Simulation summary

We ran r2SCAN+rVV10 on the reaction HfCpCl3 → Hf(C5H5)Cl2* + Cl* (HfCpCl3 = trichloro(cyclopentadienyl)hafnium) at a full inhibitor layer of acetic acid (bound by AcOH → C2H3O2* + ½ H2; 7.4 per nm²) on bare W(110) (1.48 nm² cell) (remark: the inhibitors move aside, over an unknown barrier) and found that its Bader partial charge on the reacting W atom in the transition-state structure is 0.18 e, its Bader partial charge on the reacting Hf atom in the transition-state structure is 2.41 e and its Bader partial charge on the reacting Cl atom in the transition-state structure is -0.68 e.